DFT results

| compound | space group | functional | result | lab value |
|---|---|---|---|---|
| GaInO₃ | No. 155 | DFT-LDA | calculated electronic band gap 1.56 eV | GaInO3 (β-Ga2O3 type, C2/m): band gap = 3.3 eV (approximate) |
| Ge₂Sb₂Se₂Te₂S | No. 8 | DFT (PBE) | mean atomic volume 29.7 Å3/atom | - |
| Cs₂RbGa₉ | No. 119 | DFT (PBE) | ΔE_mix vs. I-4m2 RbGa₃ and I-4m2 CsGa₃ -0.860 meV atom⁻¹ | - |
| Zn3Cd2S4Se | Cm | DFT (PBEsol) | calculated electronic band gap 1.30 eV | - |